First-principles data

SrBe3O4 [P-62c], species: H2O; DFT-r2SCAN; energy released on H2O uptake 1.33 eV per molecule; relative mass taken up as H2O in the first step 10.1 %
orthorhombic CuSi2O5 [Cmc21, orthorhombic], species: H2O; r2SCAN+rVV10; energy released on H2O uptake 0.71 eV per molecule; relative mass taken up as H2O in the first step 0.0 %
hexagonal ordered Ba0.5Sr0.5Cl2 [P-6, hexagonal], species: H2O; r2SCAN+rVV10; energy released on H2O uptake 0.87 eV per molecule; relative mass taken up as H2O in the first step 2.5 %
U5Si3O [P63/mcm], species: H2O; DFT-r2SCAN; energy released on H2O uptake 4.64 eV per molecule; relative mass taken up as H2O in the first step 1.4 %